Relaxed structures from a DFT study of V at the coincidence interface of Cu(111) with Ti-terminated TiN(111)

They can include metastable forms and reference structures, such as a clean host or a free molecule. Learned potentials proposed many of the starting structures, and made any amorphous part.

A periodic cell (Cu83N27Ti36V, net moment 2.1 μB), relaxed in r2SCAN with the first 30 atoms held:
147
Lattice="7.5849 4.3791 0 -7.5849 4.3791 0 0 0 24.2582" pbc="T T T"
N 0.834 1.48 19.421
N -1.695 2.94 19.379
N 3.362 2.94 19.379
N -4.223 4.399 19.422
N 0.834 4.399 19.422
N 5.89 4.399 19.422
N -1.695 5.859 19.421
N 3.362 5.859 19.421
N 0.834 7.319 19.379
Ti -2.522 1.507 20.564
Ti 2.535 1.507 20.564
Ti -0.041 2.94 20.564
Ti 5.016 2.94 20.564
Ti -2.522 4.372 20.564
Ti 2.535 4.372 20.564
Ti 0.006 5.886 20.564
Ti 2.488 7.319 20.564
Ti 0.006 8.751 20.564
Cu -0.501 0.865 22.843
Cu -4.088 2.943 22.843
Cu -1.695 2.94 22.771
Cu 0.969 2.943 22.843
Cu 3.362 2.94 22.771
Cu -5.552 5.01 22.843
Cu -0.495 5.01 22.843
Cu 4.561 5.01 22.843
Cu -3.029 5.244 22.843
Cu 2.027 5.244 22.843
Cu -1.56 7.322 22.843
Cu 0.834 7.319 22.771
Cu -2.933 2.187 0.649
Cu -0.419 2.24 0.65
Cu 2.123 2.186 0.65
Cu -6.777 4.391 0.652
Cu -4.219 4.399 0.654
Cu -1.721 4.39 0.65
Cu 0.838 4.399 0.654
Cu 3.335 4.391 0.651
Cu 5.893 4.399 0.654
Cu -2.946 6.618 0.65
Cu -0.405 6.567 0.651
Cu 2.11 6.618 0.651
Cu -1.683 1.478 2.711
Cu 0.838 1.479 2.705
Cu -5.483 3.673 2.714
Cu -2.957 3.664 2.712
Cu -0.426 3.674 2.712
Cu 2.101 3.664 2.713
Cu 4.63 3.673 2.712
Cu -4.211 5.859 2.712
Cu -1.688 5.856 2.704
Cu 0.845 5.858 2.714
Cu 3.37 5.858 2.705
Cu -0.428 8.043 2.714
Cu -0.421 0.748 4.772
Cu -4.215 2.939 4.773
Cu -1.685 2.94 4.763
Cu 0.843 2.94 4.77
Cu 3.371 2.94 4.774
Cu -5.48 5.133 4.767
Cu -2.95 5.128 4.769
Cu -0.42 5.13 4.771
Cu 2.113 5.13 4.767
Cu 4.637 5.129 4.77
Cu -1.687 7.313 4.768
Cu 0.843 7.319 4.774
Cu -2.945 2.214 6.823
Cu -0.42 2.208 6.823
Cu 2.105 2.219 6.835
Cu -6.736 4.402 6.833
Cu -4.22 4.406 6.828
Cu -1.678 4.398 6.822
Cu 0.859 4.405 6.826
Cu 3.386 4.401 6.836
Cu 5.904 4.386 6.827
Cu -2.949 6.58 6.835
Cu -0.419 6.588 6.833
Cu 2.113 6.587 6.834
Cu -1.701 1.471 8.87
Cu 0.84 1.486 8.894
Cu -5.473 3.647 8.897
Cu 4.652 3.628 8.899
Cu -2.939 3.695 8.871
Cu -0.395 3.653 8.869
Cu 2.144 3.699 8.9
Cu -1.676 5.848 8.895
Cu -4.247 5.871 8.899
Cu 0.833 5.872 8.897
Cu 3.389 5.867 8.896
Cu -0.395 8.057 8.897
Cu -0.459 0.816 10.961
Cu 0.987 2.943 10.961
Cu -4.123 2.954 10.968
Cu -5.538 5.033 10.963
Cu 4.582 5.007 10.956
Cu -0.438 5.051 10.96
Cu -3.007 5.249 10.957
Cu 2.074 5.243 10.967
Cu -1.558 7.304 10.97
V -1.678 2.94 11.054
Cu 3.378 2.94 11.059
Cu 0.85 7.319 11.069
Ti -2.516 1.516 13.259
Ti 2.539 1.508 13.265
Ti -0.051 2.934 13.259
Ti 5.014 2.937 13.266
Ti -2.512 4.36 13.258
Ti 2.538 4.364 13.266
Ti 0.005 5.881 13.263
Ti 2.494 7.312 13.262
Ti 0.008 8.751 13.262
N -0.847 1.469 14.433
N -3.388 2.937 14.433
N 1.67 2.937 14.423
N -5.902 4.405 14.418
N -0.846 4.404 14.432
N 4.209 4.403 14.422
N 1.682 5.847 14.419
N -3.375 5.85 14.422
N -0.861 7.317 14.421
Ti 0.839 1.479 15.642
Ti -4.223 4.402 15.641
Ti 0.839 4.396 15.641
Ti 5.889 4.395 15.642
Ti -1.697 5.86 15.643
Ti 3.362 5.853 15.643
Ti 0.835 7.317 15.647
Ti -1.693 2.938 15.659
Ti 3.364 2.938 15.651
N -0.009 0.019 16.912
N -2.537 1.477 16.916
N 2.52 1.478 16.916
N -5.065 2.938 16.912
N -0.007 2.938 16.917
N 5.048 2.938 16.917
N -2.538 4.399 16.916
N 2.519 4.398 16.916
N -0.008 5.858 16.912
Ti -0.85 1.475 18.186
Ti -3.386 2.939 18.185
Ti 1.671 2.939 18.186
Ti -5.906 4.403 18.185
Ti -0.849 4.403 18.186
Ti 4.207 4.403 18.186
Ti -3.378 5.854 18.186
Ti 1.678 5.854 18.186
Ti -0.857 7.318 18.186

A periodic cell (Cu83N27Ti36V, net moment 1.9 μB), relaxed in r2SCAN with the first 30 atoms held:
147
Lattice="7.5849 4.3791 0 -7.5849 4.3791 0 0 0 24.2582" pbc="T T T"
N 0.834 1.48 19.421
N -1.695 2.94 19.379
N 3.362 2.94 19.379
N -4.223 4.399 19.422
N 0.834 4.399 19.422
N 5.89 4.399 19.422
N -1.695 5.859 19.421
N 3.362 5.859 19.421
N 0.834 7.319 19.379
Ti -2.522 1.507 20.564
Ti 2.535 1.507 20.564
Ti -0.041 2.94 20.564
Ti 5.016 2.94 20.564
Ti -2.522 4.372 20.564
Ti 2.535 4.372 20.564
Ti 0.006 5.886 20.564
Ti 2.488 7.319 20.564
Ti 0.006 8.751 20.564
Cu -0.501 0.865 22.843
Cu -4.088 2.943 22.843
Cu -1.695 2.94 22.771
Cu 0.969 2.943 22.843
Cu 3.362 2.94 22.771
Cu -5.552 5.01 22.843
Cu -0.495 5.01 22.843
Cu 4.561 5.01 22.843
Cu -3.029 5.244 22.843
Cu 2.027 5.244 22.843
Cu -1.56 7.322 22.843
Cu 0.834 7.319 22.771
Cu -6.803 4.39 0.649
Cu -1.747 4.389 0.65
Cu -2.96 2.185 0.652
Cu -0.444 2.238 0.652
Cu 2.096 2.186 0.652
Cu -4.244 4.398 0.657
Cu 0.812 4.397 0.655
Cu 3.31 4.39 0.65
Cu 5.868 4.398 0.655
Cu -2.973 6.617 0.652
Cu -0.431 6.566 0.654
Cu 2.083 6.618 0.651
Cu -1.731 1.477 2.714
Cu 0.793 1.475 2.708
Cu -5.531 3.672 2.715
Cu -3.004 3.661 2.716
Cu -0.475 3.671 2.713
Cu 2.053 3.662 2.715
Cu 4.582 3.671 2.715
Cu -4.261 5.858 2.713
Cu -1.736 5.854 2.708
Cu 0.798 5.855 2.713
Cu 3.319 5.856 2.708
Cu -0.477 8.042 2.715
Cu -0.49 0.746 4.774
Cu -4.286 2.935 4.779
Cu -1.755 2.937 4.773
Cu 0.772 2.935 4.771
Cu 3.302 2.936 4.774
Cu -5.545 5.127 4.775
Cu -3.023 5.126 4.769
Cu -0.49 5.126 4.773
Cu 2.039 5.124 4.773
Cu 4.569 5.128 4.769
Cu -1.756 7.314 4.777
Cu 0.771 7.311 4.768
Cu -3.037 2.212 6.835
Cu -0.509 2.203 6.833
Cu 2.016 2.211 6.835
Cu -6.823 4.385 6.821
Cu -4.303 4.397 6.849
Cu -1.775 4.4 6.82
Cu 0.757 4.394 6.836
Cu 3.295 4.398 6.825
Cu 5.816 4.399 6.841
Cu -3.045 6.582 6.836
Cu -0.513 6.585 6.84
Cu 2.013 6.575 6.836
Cu -1.813 1.491 8.909
Cu 0.728 1.451 8.88
Cu -5.576 3.623 8.898
Cu -0.53 3.65 8.882
Cu 4.544 3.646 8.896
Cu -3.03 3.691 8.9
Cu 2.03 3.695 8.892
Cu 0.701 5.848 8.915
Cu -4.362 5.867 8.913
Cu -1.81 5.852 8.89
Cu 3.273 5.856 8.883
Cu -0.502 8.053 8.891
Cu -4.2 2.928 10.945
Cu -1.688 7.303 10.941
Cu -0.636 0.797 10.978
V 0.81 2.925 10.996
Cu 3.288 2.942 11.046
Cu -5.661 4.992 10.975
Cu 4.439 5.032 10.981
Cu -0.653 5.053 10.984
Cu -3.16 5.218 10.989
Cu 1.947 5.245 10.97
Cu -1.803 2.93 11.073
Cu 0.729 7.303 11.061
Ti -2.507 1.495 13.262
Ti 2.529 1.518 13.259
Ti -5.082 2.936 13.259
Ti -0.02 2.936 13.296
Ti 5.027 2.935 13.256
Ti -7.557 4.385 13.259
Ti -2.505 4.378 13.264
Ti 2.531 4.359 13.261
Ti 0.026 5.868 13.259
N -0.839 1.462 14.432
N -3.378 2.936 14.414
N -5.891 4.407 14.417
N -0.839 4.412 14.432
N 4.22 4.403 14.417
N -3.365 5.85 14.417
N 1.693 5.847 14.418
N -0.85 7.316 14.406
N 1.681 2.937 14.46
Ti -4.214 4.399 15.635
Ti 0.841 4.405 15.649
Ti 5.899 4.394 15.639
Ti -1.685 5.861 15.64
Ti 3.37 5.856 15.637
Ti 0.843 7.317 15.642
Ti 0.841 1.471 15.65
Ti -1.692 2.938 15.651
Ti 3.379 2.937 15.65
N -0.005 0.017 16.916
N -2.532 1.477 16.913
N 2.527 1.478 16.915
N -5.06 2.938 16.911
N -0.005 2.938 16.918
N 5.052 2.938 16.915
N -2.532 4.399 16.914
N 2.526 4.398 16.915
N -0.004 5.86 16.916
Ti -0.848 1.474 18.187
Ti -3.384 2.939 18.183
Ti 1.674 2.939 18.186
Ti -5.904 4.401 18.186
Ti -0.848 4.403 18.187
Ti 4.209 4.404 18.186
Ti -3.376 5.853 18.186
Ti 1.681 5.855 18.186
Ti -0.855 7.318 18.183

A periodic cell (Cu83N27Ti36V, net moment 2.3 μB), relaxed in r2SCAN with the first 30 atoms held:
147
Lattice="7.5849 4.3791 0 -7.5849 4.3791 0 0 0 24.2582" pbc="T T T"
N 0.834 1.48 19.421
N -1.695 2.94 19.379
N 3.362 2.94 19.379
N -4.223 4.399 19.422
N 0.834 4.399 19.422
N 5.89 4.399 19.422
N -1.695 5.859 19.421
N 3.362 5.859 19.421
N 0.834 7.319 19.379
Ti -2.522 1.507 20.564
Ti 2.535 1.507 20.564
Ti -0.041 2.94 20.564
Ti 5.016 2.94 20.564
Ti -2.522 4.372 20.564
Ti 2.535 4.372 20.564
Ti 0.006 5.886 20.564
Ti 2.488 7.319 20.564
Ti 0.006 8.751 20.564
Cu -0.501 0.865 22.843
Cu -4.088 2.943 22.843
Cu -1.695 2.94 22.771
Cu 0.969 2.943 22.843
Cu 3.362 2.94 22.771
Cu -5.552 5.01 22.843
Cu -0.495 5.01 22.843
Cu 4.561 5.01 22.843
Cu -3.029 5.244 22.843
Cu 2.027 5.244 22.843
Cu -1.56 7.322 22.843
Cu 0.834 7.319 22.771
Cu -2.934 2.187 0.651
Cu -0.42 2.24 0.651
Cu 2.123 2.188 0.651
Cu -6.778 4.39 0.652
Cu -4.221 4.4 0.654
Cu -1.721 4.391 0.653
Cu 0.837 4.398 0.655
Cu 3.335 4.39 0.652
Cu 5.895 4.4 0.654
Cu -2.948 6.618 0.652
Cu -0.405 6.567 0.652
Cu 2.109 6.618 0.651
Cu -1.685 1.481 2.715
Cu 0.839 1.478 2.703
Cu -5.485 3.672 2.715
Cu -2.962 3.666 2.711
Cu -0.429 3.673 2.715
Cu 2.1 3.664 2.716
Cu 4.634 3.676 2.711
Cu -4.213 5.859 2.715
Cu -1.69 5.857 2.71
Cu 0.844 5.854 2.71
Cu 3.367 5.857 2.71
Cu -0.428 8.042 2.716
Cu -0.422 0.75 4.769
Cu -4.219 2.94 4.779
Cu -1.697 2.947 4.765
Cu 0.841 2.939 4.768
Cu 3.381 2.946 4.764
Cu -5.478 5.129 4.767
Cu -2.954 5.131 4.778
Cu -0.421 5.126 4.778
Cu 2.108 5.124 4.778
Cu 4.639 5.133 4.778
Cu -1.683 7.32 4.779
Cu 0.842 7.307 4.765
Cu -2.957 2.221 6.838
Cu -0.434 2.215 6.816
Cu 2.122 2.221 6.815
Cu -6.736 4.384 6.815
Cu -4.222 4.405 6.849
Cu -1.687 4.403 6.836
Cu 0.846 4.388 6.849
Cu 3.388 4.403 6.838
Cu -2.942 6.59 6.837
Cu -0.42 6.584 6.837
Cu 2.105 6.575 6.838
Cu 5.911 4.406 6.85
Cu -1.735 1.49 8.908
V 0.847 1.479 8.913
Cu -5.456 3.617 8.907
Cu 4.647 3.641 8.908
Cu -2.929 3.69 8.909
Cu -0.429 3.666 8.905
Cu 2.143 3.71 8.908
Cu -4.207 5.87 8.906
Cu -1.681 5.859 8.902
Cu 0.819 5.866 8.908
Cu 3.375 5.858 8.901
Cu -0.412 8.04 8.907
Cu -0.509 0.848 10.995
Cu -4.067 2.924 10.984
Cu 0.979 2.971 10.998
Cu -5.504 4.994 10.992
Cu -0.479 5.028 10.976
Cu 4.561 5.009 10.98
Cu -2.994 5.235 10.978
Cu 2.054 5.259 10.982
Cu -1.563 7.31 10.981
Cu -1.667 2.941 11.061
Cu 3.369 2.924 11.061
Cu 0.837 7.33 11.061
Ti -2.52 1.507 13.266
Ti 2.535 1.512 13.265
Ti -0.042 2.931 13.266
Ti 5.016 2.939 13.263
Ti -2.52 4.365 13.262
Ti 2.539 4.368 13.267
Ti 0.012 5.885 13.262
Ti 2.489 7.314 13.267
Ti 0.015 8.745 13.266
N -0.846 1.465 14.426
N -3.39 2.937 14.423
N 1.665 2.939 14.427
N -5.899 4.407 14.425
N -0.845 4.405 14.419
N 4.213 4.407 14.421
N -3.374 5.848 14.42
N 1.683 5.846 14.422
N -0.86 7.317 14.421
Ti 0.836 1.478 15.643
Ti -1.694 2.939 15.648
Ti 3.364 2.939 15.648
Ti -4.22 4.398 15.64
Ti 0.835 4.399 15.64
Ti 5.891 4.396 15.64
Ti -1.693 5.857 15.64
Ti 3.364 5.857 15.642
Ti 0.836 7.317 15.648
N -0.008 0.018 16.915
N -2.536 1.478 16.915
N 2.521 1.479 16.915
N -5.065 2.939 16.915
N -0.009 2.938 16.915
N 5.049 2.938 16.914
N -2.537 4.398 16.914
N 2.52 4.398 16.915
N -0.008 5.858 16.914
Ti -0.85 1.474 18.186
Ti -3.385 2.939 18.186
Ti 1.671 2.939 18.185
Ti -5.906 4.403 18.186
Ti -0.849 4.403 18.185
Ti 4.207 4.403 18.186
Ti -3.378 5.854 18.185
Ti 1.679 5.854 18.186
Ti -0.857 7.318 18.185

A periodic cell (Cu83N27Ti36V, net moment 2.5 μB), relaxed in r2SCAN with the first 30 atoms held:
147
Lattice="7.5849 4.3791 0 -7.5849 4.3791 0 0 0 24.2582" pbc="T T T"
N 0.834 1.48 19.421
N -1.695 2.94 19.379
N 3.362 2.94 19.379
N -4.223 4.399 19.422
N 0.834 4.399 19.422
N 5.89 4.399 19.422
N -1.695 5.859 19.421
N 3.362 5.859 19.421
N 0.834 7.319 19.379
Ti -2.522 1.507 20.564
Ti 2.535 1.507 20.564
Ti -0.041 2.94 20.564
Ti 5.016 2.94 20.564
Ti -2.522 4.372 20.564
Ti 2.535 4.372 20.564
Ti 0.006 5.886 20.564
Ti 2.488 7.319 20.564
Ti 0.006 8.751 20.564
Cu -0.501 0.865 22.843
Cu -4.088 2.943 22.843
Cu -1.695 2.94 22.771
Cu 0.969 2.943 22.843
Cu 3.362 2.94 22.771
Cu -5.552 5.01 22.843
Cu -0.495 5.01 22.843
Cu 4.561 5.01 22.843
Cu -3.029 5.244 22.843
Cu 2.027 5.244 22.843
Cu -1.56 7.322 22.843
Cu 0.834 7.319 22.771
Cu -2.942 2.188 0.649
Cu 2.112 2.188 0.65
Cu -1.732 4.391 0.65
Cu -0.415 6.565 0.649
Cu -0.429 2.239 0.651
Cu -6.788 4.391 0.65
Cu -4.229 4.399 0.655
Cu 0.828 4.399 0.654
Cu 3.325 4.391 0.651
Cu 5.883 4.399 0.655
Cu -2.957 6.619 0.651
Cu 2.099 6.619 0.651
Cu -1.703 1.479 2.713
Cu 0.82 1.477 2.706
Cu -5.504 3.674 2.715
Cu -2.977 3.665 2.714
Cu -0.447 3.673 2.708
Cu 2.081 3.665 2.714
Cu 4.609 3.673 2.715
Cu -4.236 5.862 2.709
Cu -1.71 5.857 2.706
Cu 0.826 5.859 2.713
Cu 3.353 5.861 2.702
Cu -0.448 8.039 2.709
Cu -0.449 0.739 4.764
Cu -4.24 2.942 4.776
Cu -1.714 2.941 4.766
Cu 0.813 2.939 4.766
Cu 3.339 2.943 4.775
Cu -5.508 5.133 4.775
Cu -2.988 5.135 4.763
Cu -0.45 5.13 4.765
Cu 2.089 5.135 4.762
Cu 4.611 5.133 4.774
Cu -1.716 7.315 4.775
Cu 0.814 7.315 4.774
Cu -2.98 2.22 6.841
Cu -0.459 2.19 6.815
Cu 2.059 2.221 6.839
Cu -6.773 4.389 6.831
Cu -4.256 4.407 6.841
Cu -1.728 4.406 6.813
Cu 0.824 4.411 6.816
Cu 3.35 4.406 6.834
Cu 5.866 4.389 6.839
Cu -2.996 6.588 6.834
Cu -0.46 6.584 6.836
Cu 2.078 6.591 6.834
Cu 0.816 1.445 8.896
Cu -1.773 1.462 8.902
Cu -5.511 3.64 8.908
V -0.449 3.645 8.919
Cu 4.6 3.642 8.906
Cu -2.997 3.688 8.902
Cu 2.113 3.686 8.905
Cu -4.286 5.868 8.905
Cu -1.744 5.879 8.895
Cu 0.781 5.894 8.903
Cu 3.322 5.852 8.899
Cu -0.441 8.07 8.903
Cu -0.529 0.865 10.974
Cu -4.136 2.916 10.968
Cu 0.95 2.909 10.992
Cu -5.584 5.004 10.988
Cu 4.51 5.022 10.985
Cu -0.573 5.056 11.01
Cu -3.062 5.22 10.968
Cu 1.971 5.214 10.971
Cu -1.608 7.332 10.966
Cu -1.739 2.936 11.083
Cu 3.345 2.93 11.068
Cu 0.798 7.311 11.069
Ti -2.517 1.498 13.275
Ti 2.541 1.505 13.27
Ti -0.04 2.937 13.26
Ti 5.02 2.933 13.263
Ti -2.511 4.37 13.262
Ti 2.546 4.368 13.264
Ti 0.02 5.885 13.283
Ti 2.492 7.314 13.262
Ti 0.016 8.748 13.262
N -0.841 1.467 14.423
N -3.385 2.937 14.423
N 1.671 2.937 14.423
N -5.897 4.406 14.422
N -0.841 4.406 14.426
N 4.215 4.403 14.426
N -3.368 5.846 14.424
N 1.691 5.847 14.428
N -0.857 7.316 14.423
Ti 0.838 1.477 15.641
Ti -1.688 2.939 15.648
Ti 3.369 2.939 15.649
Ti -4.218 4.398 15.641
Ti 0.839 4.395 15.643
Ti 5.896 4.396 15.643
Ti -1.69 5.856 15.644
Ti 3.366 5.855 15.645
Ti 0.84 7.319 15.651
N -0.006 0.019 16.915
N -2.534 1.478 16.916
N 2.522 1.478 16.915
N -5.062 2.938 16.915
N -0.007 2.938 16.915
N 5.05 2.938 16.916
N -2.535 4.397 16.915
N 2.522 4.397 16.916
N -0.005 5.858 16.916
Ti -0.849 1.475 18.186
Ti -3.384 2.939 18.185
Ti 1.673 2.939 18.185
Ti -5.905 4.403 18.186
Ti -0.849 4.402 18.186
Ti 4.208 4.402 18.187
Ti -3.377 5.854 18.186
Ti 1.679 5.854 18.187
Ti -0.856 7.318 18.186

A periodic cell (Cu84N27Ti36V, net moment 1.6 μB), relaxed in r2SCAN with the first 30 atoms held:
148
Lattice="7.5849 4.3791 0 -7.5849 4.3791 0 0 0 24.2582" pbc="T T T"
N 0.834 1.48 19.421
N -1.695 2.94 19.379
N 3.362 2.94 19.379
N -4.223 4.399 19.422
N 0.834 4.399 19.422
N 5.89 4.399 19.422
N -1.695 5.859 19.421
N 3.362 5.859 19.421
N 0.834 7.319 19.379
Ti -2.522 1.507 20.564
Ti 2.535 1.507 20.564
Ti -0.041 2.94 20.564
Ti 5.016 2.94 20.564
Ti -2.522 4.372 20.564
Ti 2.535 4.372 20.564
Ti 0.006 5.886 20.564
Ti 2.488 7.319 20.564
Ti 0.006 8.751 20.564
Cu -0.501 0.865 22.843
Cu -4.088 2.943 22.843
Cu -1.695 2.94 22.771
Cu 0.969 2.943 22.843
Cu 3.362 2.94 22.771
Cu -5.552 5.01 22.843
Cu -0.495 5.01 22.843
Cu 4.561 5.01 22.843
Cu -3.029 5.244 22.843
Cu 2.027 5.244 22.843
Cu -1.56 7.322 22.843
Cu 0.834 7.319 22.771
Cu -2.941 2.187 0.638
Cu -0.428 2.241 0.634
Cu 2.114 2.185 0.636
Cu -6.788 4.389 0.638
Cu -4.229 4.4 0.639
Cu -1.731 4.392 0.637
Cu 0.829 4.4 0.642
Cu 3.326 4.391 0.636
Cu 5.885 4.399 0.642
Cu -2.956 6.621 0.638
Cu -0.413 6.565 0.638
Cu 2.101 6.619 0.637
Cu -1.699 1.48 2.69
Cu 0.821 1.476 2.679
Cu -5.5 3.671 2.688
Cu -2.977 3.669 2.686
Cu -0.444 3.674 2.683
Cu 2.085 3.663 2.684
Cu 4.614 3.677 2.692
Cu -4.231 5.86 2.687
Cu -1.708 5.86 2.683
Cu 0.828 5.859 2.689
Cu 3.354 5.858 2.681
Cu -0.447 8.041 2.692
Cu -0.446 0.741 4.74
Cu -4.236 2.94 4.737
Cu -1.718 2.946 4.722
Cu 0.818 2.935 4.722
Cu 3.349 2.942 4.732
Cu -5.504 5.122 4.73
Cu -2.982 5.136 4.74
Cu -0.451 5.129 4.73
Cu 2.089 5.129 4.729
Cu 4.616 5.135 4.746
Cu -1.715 7.32 4.747
Cu 0.818 7.315 4.736
Cu -0.473 2.216 6.744
Cu -2.978 2.223 6.801
Cu 2.087 2.197 6.759
Cu -6.763 4.39 6.792
Cu -4.248 4.401 6.806
Cu -1.738 4.41 6.774
Cu 0.818 4.4 6.759
Cu 3.359 4.392 6.781
Cu 5.874 4.398 6.82
Cu -2.988 6.589 6.806
Cu -0.448 6.598 6.781
Cu 2.095 6.595 6.778
Cu 0.755 1.541 8.751
Cu 2.086 3.624 8.771
Cu -0.505 3.703 8.759
Cu 3.345 5.803 8.819
Cu -1.684 5.875 8.816
Cu 0.852 5.879 8.783
Cu -1.774 1.497 8.865
Cu 4.629 3.601 8.884
Cu -5.489 3.676 8.898
Cu -3.016 3.677 8.889
Cu -4.26 5.827 8.905
Cu -0.393 8.1 8.876
Cu 0.591 3.057 10.785
Cu 2.116 4.881 10.827
Cu -0.289 5.291 10.823
V 1.113 0.685 11.04
Cu 2.877 2.566 11.048
Cu -1.803 3.541 11.02
Cu 1.392 7.059 11.044
Cu -4.214 4.377 11.082
Cu -2.562 5.996 11.077
Cu 3.868 6.51 11.087
Cu -1.172 1.308 11.155
Cu 4.496 4.261 11.171
Cu -0.904 7.654 11.164
Ti -0.01 2.905 13.239
Ti -0.008 5.882 13.248
Ti 0.02 0.025 13.303
Ti -2.535 1.486 13.311
Ti 5.046 2.933 13.319
Ti -5.055 2.957 13.295
Ti -2.546 4.403 13.282
Ti 2.553 4.391 13.252
Ti -5.071 5.824 13.282
N -3.373 2.946 14.449
N 1.677 2.937 14.41
N -0.843 4.399 14.403
N 1.683 5.853 14.41
N -0.847 7.309 14.448
N -0.846 1.483 14.454
N -5.898 4.393 14.482
N 4.206 4.399 14.453
N -3.378 5.851 14.452
Ti 0.838 4.399 15.626
Ti 0.836 1.486 15.66
Ti -1.685 2.945 15.656
Ti 3.36 2.938 15.655
Ti -4.21 4.399 15.671
Ti 5.896 4.395 15.661
Ti -1.685 5.854 15.655
Ti 3.363 5.856 15.654
Ti 0.833 7.303 15.662
N -0.005 0.017 16.926
N -2.534 1.481 16.922
N 2.522 1.481 16.928
N -5.065 2.937 16.927
N -0.004 2.943 16.92
N 5.049 2.936 16.924
N -2.533 4.397 16.927
N 2.517 4.397 16.916
N -0.004 5.853 16.92
Ti -0.849 1.476 18.192
Ti -3.384 2.938 18.194
Ti 1.671 2.94 18.189
Ti -5.906 4.402 18.192
Ti -0.847 4.403 18.186
Ti 4.207 4.402 18.19
Ti -3.377 5.854 18.193
Ti 1.679 5.852 18.189
Ti -0.856 7.317 18.192

A periodic cell (Cu84N27Ti36V, net moment 1.6 μB), relaxed in r2SCAN with the first 30 atoms held:
148
Lattice="7.5849 4.3791 0 -7.5849 4.3791 0 0 0 24.2582" pbc="T T T"
N 0.834 1.48 19.421
N -1.695 2.94 19.379
N 3.362 2.94 19.379
N -4.223 4.399 19.422
N 0.834 4.399 19.422
N 5.89 4.399 19.422
N -1.695 5.859 19.421
N 3.362 5.859 19.421
N 0.834 7.319 19.379
Ti -2.522 1.507 20.564
Ti 2.535 1.507 20.564
Ti -0.041 2.94 20.564
Ti 5.016 2.94 20.564
Ti -2.522 4.372 20.564
Ti 2.535 4.372 20.564
Ti 0.006 5.886 20.564
Ti 2.488 7.319 20.564
Ti 0.006 8.751 20.564
Cu -0.501 0.865 22.843
Cu -4.088 2.943 22.843
Cu -1.695 2.94 22.771
Cu 0.969 2.943 22.843
Cu 3.362 2.94 22.771
Cu -5.552 5.01 22.843
Cu -0.495 5.01 22.843
Cu 4.561 5.01 22.843
Cu -3.029 5.244 22.843
Cu 2.027 5.244 22.843
Cu -1.56 7.322 22.843
Cu 0.834 7.319 22.771
Cu -2.928 2.202 0.634
Cu 2.127 2.201 0.64
Cu -0.415 2.255 0.637
Cu -6.776 4.407 0.639
Cu -4.215 4.415 0.641
Cu -1.718 4.406 0.637
Cu 0.842 4.415 0.639
Cu 3.336 4.407 0.638
Cu 5.897 4.413 0.642
Cu -2.944 6.635 0.635
Cu -0.4 6.582 0.635
Cu 2.114 6.636 0.636
Cu -1.677 1.506 2.686
Cu 0.846 1.506 2.686
Cu -5.475 3.705 2.688
Cu -2.947 3.692 2.687
Cu -0.416 3.701 2.685
Cu 2.104 3.692 2.691
Cu 4.631 3.702 2.686
Cu -4.205 5.887 2.691
Cu -1.681 5.887 2.676
Cu 0.853 5.89 2.684
Cu 3.376 5.888 2.678
Cu -0.422 8.072 2.69
Cu -0.412 0.79 4.743
Cu -4.199 2.984 4.731
Cu -1.667 2.977 4.726
Cu 0.853 2.975 4.744
Cu 3.371 2.983 4.738
Cu -5.467 5.174 4.746
Cu -2.938 5.171 4.732
Cu -0.408 5.172 4.724
Cu 2.119 5.176 4.728
Cu 4.643 5.17 4.732
Cu -1.684 7.362 4.725
Cu 0.859 7.369 4.73
Cu -0.408 6.66 6.744
Cu -2.921 2.263 6.769
Cu -0.399 2.26 6.801
Cu 2.124 2.268 6.818
Cu -4.198 4.449 6.792
Cu -1.66 4.442 6.764
Cu -6.722 4.457 6.803
Cu 0.875 4.454 6.771
Cu 3.381 4.46 6.786
Cu 5.906 4.462 6.791
Cu -2.953 6.645 6.769
Cu 2.14 6.651 6.777
Cu -1.679 5.925 8.73
Cu -2.912 3.721 8.82
Cu 4.64 3.723 8.819
Cu -0.336 3.758 8.816
Cu 3.433 5.926 8.846
Cu 0.852 5.956 8.758
Cu -0.448 8.157 8.834
Cu -1.667 1.598 8.866
Cu 0.87 1.556 8.868
Cu -5.489 3.686 8.88
Cu 2.182 3.764 8.9
Cu -4.21 5.863 8.85
Cu -2.716 5.062 10.842
Cu -0.378 5.415 10.776
Cu -1.859 7.257 10.843
Cu -3.28 2.597 11.028
Cu -1.063 3.153 11.032
Cu 3.926 4.587 11.033
V 2.053 6.102 11.008
Cu 0.435 7.791 11.042
Cu 3.23 2.399 11.082
Cu 1.293 3.782 11.142
Cu -4.91 4.339 11.131
Cu 6.224 5.154 11.108
Cu 0.875 1.469 11.248
Ti -2.548 4.36 13.246
Ti 0.035 5.852 13.237
Ti -0.008 0.014 13.307
Ti -2.552 1.474 13.286
Ti 2.508 1.474 13.321
Ti -0.002 2.916 13.304
Ti 5.025 2.941 13.255
Ti 2.528 4.409 13.3
Ti 2.509 7.292 13.29
N -0.857 1.473 14.449
N -3.38 2.933 14.441
N -0.852 4.397 14.405
N 4.21 4.389 14.443
N -3.372 5.844 14.419
N -0.859 7.302 14.409
N 1.677 2.934 14.457
N -5.914 4.388 14.457
N 1.672 5.848 14.48
Ti -1.691 5.851 15.628
Ti 0.831 1.473 15.672
Ti -1.696 2.939 15.655
Ti 3.367 2.933 15.662
Ti -4.218 4.391 15.653
Ti 0.827 4.388 15.658
Ti 5.885 4.389 15.652
Ti 3.37 5.853 15.661
Ti 0.824 7.314 15.663
N -0.012 0.012 16.928
N -2.535 1.476 16.925
N 2.521 1.475 16.927
N -5.068 2.936 16.925
N -0.012 2.937 16.928
N 5.05 2.931 16.919
N -2.536 4.397 16.918
N 2.519 4.393 16.925
N -0.013 5.854 16.92
Ti -0.85 1.474 18.19
Ti -3.386 2.938 18.192
Ti 1.671 2.938 18.194
Ti -5.906 4.401 18.194
Ti -0.851 4.403 18.19
Ti 4.207 4.401 18.192
Ti -3.377 5.852 18.186
Ti 1.678 5.852 18.189
Ti -0.859 7.315 18.19
